Crystal	System	Theory	Result
silicon	interstitial carbon atom paired with an interstitial carbon atom (C(i)–C(i)), Q = -1, S = 1/2, point group ~Cs	DD-PBE0 on HSE06 geometries	sum of C atomic spin populations 0.51 electrons; sum of Si atomic spin populations 0.49 electrons
4H-silicon carbide	missing carbon atom paired with carbon-site nitrogen (V(C)–N(C)), polytype: 4H, defect charge: 0, total spin: 1/2, sites: hexagonal C and quasi-cubic C, approx. defect point group: Cs	DD-PBE0 on HSE06 geometries	sum of C atomic spin populations 0.36 electrons; sum of N atomic spin populations 0.00 electrons; sum of Si atomic spin populations 0.65 electrons